{"formula": "Zr3Co3Ga", "sg": "Cmcm", "xc": "anisotropic Eliashberg theory in r2SCAN", "superconducting temperature by anisotropic Eliashberg theory in r2SCAN [K]": 1.1}
{"formula": "ZrNb2C3 (zirconium niobium carbide)", "sg": "P-3m1", "xc": "anisotropic Eliashberg theory in r2SCAN", "superconducting temperature by anisotropic Eliashberg theory in r2SCAN [K]": 8.4}